Ag$_2$Ti$_3$ in I4/mmm, #139 by r²SCAN -> volume 17.1 Å³ per atom
CuMoTi$_2$ in P4/mmm, #123 by r²SCAN -> volume 15.1 Å³ per atom